Ba2Al [#139], neutral Ba_i, 27-atom cell / WC+SOC / density of states within about 0.4 eV of the Fermi energy 0.991 states/eV per atom
Pt7Ag2 [#162] / OFR2 / density of states within about 0.4 eV of the Fermi energy 1.089 states/eV per atom
ordered PtS0.25Se1.25Te0.5 [#6] / DFT (LDA) (remark: doubtful) / density of states within about 0.4 eV of the Fermi energy 0.307 states/eV per atom
HfCoGe [#190] / DFT-r2SCAN / density of states within about 0.4 eV of the Fermi energy 0.419 states/eV per atom
Au4CuSn3 [#187] / DFT-r2SCAN / density of states within about 0.4 eV of the Fermi energy 0.372 states/eV per atom
La5Ge2Sb [Fmmm], Pb substituting for Ge (site 2 of 2), 1 in 8 / DFT-r2SCAN / density of states within about 0.4 eV of the Fermi energy 1.081 states/eV per atom
δ-WN [P-6m2] / DFT (LDA) / density of states within about 0.4 eV of the Fermi energy 0.512 states/eV per atom
MgSc2Au4Al [#166], neutral V_Mg, 32-atom cell / DFT-HSE06 / density of states within about 0.4 eV of the Fermi energy 0.367 states/eV per atom
C14 Laves phase BaMg2 / HSEsol / density of states within about 0.4 eV of the Fermi energy 0.687 states/eV per atom
Ti5NbCo6 [#12] / DFT-HSE06 / density of states within about 0.4 eV of the Fermi energy 0.464 states/eV per atom
ZrTi6N7 [I4/mmm], Cl substituting for N (site 1 of 4), 14.3% Cl / optB88-vdW / density of states within about 0.4 eV of the Fermi energy 0.469 states/eV per atom
ordered Ba0.25Sr0.25Ca0.5AuIn [#12] / DFT-PBEsol / density of states within about 0.4 eV of the Fermi energy 0.584 states/eV per atom / ΔE_mix vs. P-3m1 SrCaAu2In2 and P-3m1 BaCaAu2In2 1.980 meV/atom
NbB3 [#15], Ta_Nb, 8.33% Ta / DFT-PBEsol / density of states within about 0.4 eV of the Fermi energy 0.240 states/eV per atom
Ag5ZnIn [#123] / DFT-HSE06 / density of states within about 0.4 eV of the Fermi energy 0.297 states/eV per atom
Zr6N [#12], C_N, 1 in 4 / DFT-PBEsol / density of states within about 0.4 eV of the Fermi energy 0.957 states/eV per atom
YIn3Te4 [#166], neutral V_Y, 32-atom cell / DFT-HSE06 / density of states within about 0.4 eV of the Fermi energy 0.222 states/eV per atom